DFT results

* CsSmCdSe3 in Cmcm: HSE06 (remark: 4f levels left out) calculated E_gap 3.01 eV; vs observed: band gap = 2.45 eV (single crystal, (001) face)
* LiGeSbSe3 in P3m1, trigonal: MPB, on r2SCAN+rVV10 with the gap of HSE06 smallest centre-to-centre separation of a waveguide pair at λ = 1550 nm 696 nm
* Li2SrGeO4 in I-42m, tetragonal: r2SCAN mean atomic volume 11.7 Å³ per atom
* Sc3HfO4 in Cmmm: r2SCAN net magnetization 0.00 Bohr magnetons per atom
* Ag2S3 in C2/c, monoclinic: HSE06 formation energy 0.00 eV atom⁻¹
* anticotunnite Cs2Se: vdW-DF-cx formation energy -1.16 eV atom⁻¹
* CaCuAs in P6_3/mmc, hexagonal: perturbation theory (r2SCAN) high-frequency dielectric constant used as input to AMSET 12.6
* Gd4Ga2O9 in P21/c: Boltzmann equation in r2SCAN Wigner coherence term as a fraction of the total lattice thermal conductivity at room temperature (r2SCAN, Boltzmann transport) 20.24 %, r2SCAN BTE mode-averaged phonon linewidth normalized by frequency at room temperature 3.32 %